First-principles data

Ba3Mn2O8 [R-3m] by r2SCAN+rVV10 => formation energy from the elements -2.6 eV per atom
Pa15NbN16 [Im-3m], no spin by r2SCAN meta-GGA => formation energy from the elements -1.7 eV per atom
SnPdPr [Pnma] by r2SCAN meta-GGA => formation energy from the elements -1.0 eV per atom
Ta4Li2O11 [R-3c] by r2SCAN meta-GGA => formation energy from the elements -3.0 eV per atom